DFT results

Calculations on the reaction O-V(NMe2)3* + H2O → O-V(NMe2)2(OH)* + HNMe2 (co-reactant's ligand exchange; following O-H* + V(NMe2)4 → O-V(NMe2)3* + HNMe2; the grafted V is bonded to one O of the surface) on silanol-terminated SiO₂(101) in the α-cristobalite structure, αOH = 4.9 OH/nm² (single silanols only) (cell cross-section 1.63 nm² parallel to the surface) with transition-state theory on rev-vdW-DF2//r2SCAN+rVV10 (remark: r2SCAN+rVV10 missed its lab check on barriers; the products lie above the transition state; the reference surface isn't in its lowest form; the reference surface relaxed to a lower form) yield a log10 r (r in s⁻¹ per free site), from the gas phase at 1 Torr and 100 °C of 3.0, a log10 r (r in s⁻¹ per free site), from the gas phase at 1 Torr and 200 °C of 2.6, a log10 r (r in s⁻¹ per free site), from the gas phase at 1 Torr and 300 °C of 2.3, a log10 r (r in s⁻¹ per free site), from the gas phase at 1 Torr and 400 °C of 2.1, a log10 of the surface reaction rate constant in s⁻¹, starting from the adsorbed state, at 100 °C of 8.2 and a log10 of the surface reaction rate constant in s⁻¹, starting from the adsorbed state, at 200 °C of 9.0.
Calculations on the reaction SiH3CH3(g) → SiH2CH3* + H* (dissociative adsorption) at the two atoms of one dimer (bare Ge and bare Ge) on clean germanium (001) 2×1 surface under an equibiaxial in-plane strain of −1.5% (cell cross-section 2.48 nm² parallel to the surface) with transition-state theory on rev-vdW-DF2//r2SCAN+rVV10 (remark: r2SCAN+rVV10 missed its lab check on barriers) yield a log10 r (r in s⁻¹ per free site), from the gas phase at 1 Torr and 300 °C of -1.6, a log10 r (r in s⁻¹ per free site), from the gas phase at 1 Torr and 400 °C of -1.1, a log10 r (r in s⁻¹ per free site), from the gas phase at 1 Torr and 500 °C of -0.6, a log10 of the surface reaction rate constant in s⁻¹, starting from the adsorbed state, at 300 °C of 5.8, a log10 of the surface reaction rate constant in s⁻¹, starting from the adsorbed state, at 400 °C of 6.8 and a log10 of the surface reaction rate constant in s⁻¹, starting from the adsorbed state, at 500 °C of 7.5.